First-principles data

r²SCAN+rVV10 with HSE06 band edges gives monolayer SnS2 on TaN(110) (remark: the sheet didn't stay whole; this method failed a lab check: a barrier's change between two contacts, against spectra) an electron injection barrier of 0.026 eV and a hole injection barrier of 2.437 eV.

r²SCAN+rVV10 with HSE06 band edges predicts that Pt2Si(101) deposited on Ba4As2O(001) (remark: this method failed a lab check: a barrier's change between two metals on one substrate) has an electron injection barrier of 0.57 eV and a hole injection barrier of 0.56 eV.

r²SCAN with hybrid band edges predicts that a-Hf0.8Ca0.2O1.8/GaN (remark: a learned potential made the glass; this method failed a lab check: barrier for electrons) has a ΔEc (Hf0.8Ca0.2O1.8 relative to GaN) of 1.854 eV.

r²SCAN with hybrid band edges predicts that a-B2O3/1L MoTe2 (remark: a learned potential made the glass; this method failed its lab check) has a ΔEc (B2O3 relative to MoTe2) of 3.037 eV and a ΔEv (hole barrier) of 5.974 eV.